We ran HSE06 on a Pb dopant on a Ga site (Pb_Ga) (site 3 of 5) in Ga₅AlP₄As₂ (Pm, no. 6) (20% Pb) and found that its calculated width of the largest electronic gap close to EF is 0.622 eV and its calculated energy of the lowest unoccupied state relative to the highest occupied state is 0.000 eV.

We ran mBEEF on MnFeGe (Pmmn, no. 59) and found that its total magnetic moment per atom is 1.82 Bohr magnetons per atom.

We ran HSE12 on ordered Si₀.₂₅Ge₀.₇₅C (Amm2, no. 38) and found that its hole effective mass (harmonic mean over directions) is 0.744 m_e.

When Os2O2Br3Cl (C2) is calculated with TM (remark: doubtful: it includes the strain energy of another functional's geometry), the mixing energy relative to OsOCl₂ and OsOBr₂ in the Immm structure is 2.238 meV per atom.

We ran HSE06 on the (101) surface of MnFe2F8 (I-42m) (8.7 Å film) (remark: not the ground state) and found that its largest on-site spin moment is 4.404 Bohr magnetons.

We ran HSE06 on a (10-10) slab of FrRb₂Br₃ (P-3m1, no. 164) (4.3 Å film) and found that its surface formation energy is 0.20 J/m^2.

We ran r2SCAN on a neutral W antisite on the Mo site (W_Mo) (next to 1 Mo and 7 W) in TaW₈Mo₃ (C2/m, no. 12) (36-atom cell, from the pure elements) and found that its E_f is -0.03 eV.

When the (11-20) surface of Nb2CSb (R-3m) (11.4 Å film) is calculated with BLYP (remark: doubtful: it includes the strain energy of another functional's geometry), the surface formation energy is 1.33 J/m^2.

We ran HSE06 on LaAg₂Sn₂ (I4/mmm, no. 139) and found that its DOS within ~0.2 eV of EF is 0.217 states/eV per atom.

We ran AM05 on a neutral C self-interstitial (Cᵢ) in Hf₄Nb₂Al₃C₃ (C2/c, no. 15) (24-atom cell, from the pure elements) (remark: doubtful: it includes the strain energy of another functional's geometry) and found that its E_f is 1.17 eV.

We ran r2SCAN on a Nb dopant on a Zr site (Nb_Zr) in Zr₄RhGe (I422, no. 97) (1 in 16) and found that its cell parameter a is 6.581 Å, its lattice parameter c is 5.438 Å, its average of the 15 shortest interatomic distances from the doping site is 3.202 Å and its relative change in volume per atom is -0.989 %.

When a (1 0 0) slab of PbS₂ (Pnnm, no. 58) (10.8 Å film) is calculated with PBEsol, the surface formation energy is 0.38 J/m^2.

We ran AM05 on ordered Sc₀.₂₅In₀.₅Ga₀.₂₅N (C2/m, no. 12) and found that its calculated energy band gap is 0.86 eV.

When In₇Al₂₈As₁₂S₂Sb₂₁ (P1, no. 1) (close pair) is calculated with r2SCAN (remark: doubtful), the pair interaction energy (negative = attractive) is -0.341 eV.

We ran LDA on a (1 1 0) slab of Y₃CoTe (P2₁/m, no. 11) (13.8 Å film) and found that its DOS within ~0.2 eV of EF is 0.958 states/eV per atom.

We ran r2SCAN on neutral interstitial H (Hᵢ) in Cd₃S₂Se (Immm, no. 71) (30-atom cell) and found that its maximum host-atom displacement Δr_max is 0.328 Å.

We ran r2SCAN+rVV10 on a (10-10) slab of WCo₄Al (P-3m1, no. 164) (8.0 Å film) and found that its work function φ is 4.56 eV.

We ran PET-MAD-S 1.6 (machine-learned potential) on ordered Zr₁.₅Ti₀.₅V₃Ir (R3m, no. 160) and found that its cell volume per atom is 16.3 Å³/atom.

When a neutral C interstitial in Zr4NiS8 (C2/m) (26-atom cell, from the pure elements) is calculated with r2SCAN+rVV10, the E_f is 5.13 eV.

We ran PBEsol on a (10-11) slab of Ti₄C (R-3m, no. 166) (5.1 Å film) and found that its surface formation energy is 2.19 J/m^2.

When Ti₈Al₇Ge (Imma, no. 74) (far pair) is calculated with SOGGA (remark: doubtful: it includes the strain energy of another functional's geometry), the pair interaction energy (negative = attractive) is 0.048 eV.

We ran PBEsol on In₂AlPAs₂ (P1, no. 1) and found that its cell parameter a is 4.157 Å, its unit cell dimension b is 7.181 Å and its lattice parameter c is 10.98 Å.

We ran r2SCAN on Sr4Sn2PO7 (Cm) (close pair) and found that its shortest P–P distance is 2.199 Å.

When a neutral In antisite on the Al site (In_Al) in CuInAl₄O₈ (F-43m, no. 216) (56-atom cell, from the pure elements) is calculated with PET-OMat-S (machine-learned potential), the E_f is 3.97 eV.